- AlZn<sub>3</sub>Zr<sub>2</sub> (R-3m), (0001) surface plane: PET-MAD ΔE<sub>ads</sub> of undissociated CH<sub>4</sub> (relaxed and computed with an ML potential) -0.54 eV
- V<sub>3</sub>AlO<sub>9</sub> (C2/c), (100) surface plane: PET-MAD ΔE<sub>ads</sub> of undissociated CH<sub>4</sub> (relaxed and computed with an ML potential) -0.35 eV
- Ni<sub>2</sub>DyP<sub>2</sub> (I4/mmm), (103) surface plane: PET-MAD ΔE<sub>ads</sub> of undissociated CH<sub>4</sub> (relaxed and computed with an ML potential) -0.28 eV
- Hf2ZnAl3 (R-3m), (10-11) surface: PET-MAD ΔE<sub>ads</sub> of undissociated CH<sub>4</sub> (relaxed and computed with an ML potential) -0.49 eV
- GaPd<sub>5</sub>P (P4/mmm), (112) surface plane: PET-MAD ΔE<sub>ads</sub> of undissociated CH<sub>4</sub> (relaxed and computed with an ML potential) -0.19 eV
- NiSb<sub>3</sub> (Im-3), (100) surface plane: PET-MAD ΔE<sub>ads</sub> of undissociated CH<sub>4</sub> (relaxed and computed with an ML potential) -0.21 eV